Simulation summary

Task: estimate the transition-state theory on rev-vdW-DF2//r2SCAN+rVV10 (no better than guessing on published processes) result for the initial uptake of bis(ethylcyclopentadienyl)ruthenium after the inhibitor HCOOH (100 Pa; a full layer wherever it stays) on pristine TiN(100) compared to amorphous Si3N4 bearing NH2 (4.3 nm⁻²) and NH (4.3 nm⁻²) (at 10 Pa precursor) (remark: this method missed its lab check on sticking probabilities; first steps on ideal surfaces, not a film's selectivity; one patch of a glass that a learned potential made; the slab has a lower form; this approach missed its lab check on selectivity; uptake on TiN(100) may be too low).
Answer: orders of magnitude in uptake-rate ratio, TiN(100) over Si3N4, at 150 °C -16.1, orders of magnitude in uptake-rate ratio, TiN(100) over Si3N4, at 250 °C -12.9 and orders of magnitude in uptake-rate ratio, TiN(100) over Si3N4, at 350 °C -10.8